Relaxed structures from a DFT study of the aqueous cleavage of the B-O bond of B(OH)F-OSi(OH)3 (a cluster model of borosilicate glass) by HF with H3O⁺; 3 further explicit waters, its parts already together

They can include metastable forms and fragments. Learned potentials proposed many of the starting structures.

The reactants' complex (1 B, 2 F, 14 H, 9 O and 1 Si atoms, charge +1, singlet), relaxed in B3LYP-D4 in a continuum of water:
27
pbc="F F F"
O -2.928 1.11 -1.825
Si -1.583 1.082 -0.911
O -2.016 1.506 0.616
O -0.47 2.048 -1.576
O -0.954 -0.422 -0.747
B -1.335 -1.64 -0.274
O -0.546 -2.729 -0.299
F -2.576 -1.788 0.248
F 0.76 -0.909 2.463
O 1.979 2.062 -0.37
O -1.373 0.059 2.783
O 2.326 -0.344 0.551
O 1.911 -2.084 -1.325
H -2.859 1.05 -2.79
H -2.389 2.382 0.798
H 0.433 2.086 -1.175
H 0.344 -2.559 -0.69
H 1.664 -0.54 1.29
H 2.179 -1.007 -0.206
H 2.705 2.301 -0.972
H 2.01 2.724 0.342
H -2.045 -0.635 2.88
H -0.22 -0.475 2.586
H 2.177 0.6 0.202
H 1.858 -1.702 -2.217
H 2.591 -2.777 -1.375
H -1.643 0.601 1.995
